Simulation summary

1. a-SiO2 (4.1 OH/nm²), reaction O-H* + Ru(EtCp)2 → O-Ru(EtCp)* + EtCpH (Ru(EtCp)2 = bis(ethylcyclopentadienyl)ruthenium) at a full inhibitor layer of hexamethyldisilazane (bound by SiMe3(NHSiMe3) + H* → SiC3H9* + SiC3H11N; 2.8 per nm²), less one molecule per cell,, 1.45 nm² cell, gas at 10 Pa: transition-state theory on r²SCAN+rVV10 (remark: not checked against measurements; one patch of a glass that a learned potential made; the slab has a lower form; with estimated vibrations) log10 of the desorption rate constant of the gaseous product in s⁻¹ at 250 °C 9.3